DFT results

At the PBEsol level, Si: silicon with 1 F and 2 Si added, structure a4a90f shows an energy from the start of 0.79 eV.